[DD-r2SCAN] 4H-SiC [P63mc], B on Si's site next to Sc on Si's site, in its lowest form at each charge (remark: not checked against measurements): algebraically smallest eigenvalue of Pij, the elastic dipole tensor, in the 0 charge state (positive if the crystal expands) = -13.2 eV, intermediate eigenvalue of the elastic dipole tensor in charge state 0 (positive for lattice expansion) = 1.1 eV, maximum eigenvalue of the elastic dipole tensor Pij for q = 0 (positive = expansive) = 11.8 eV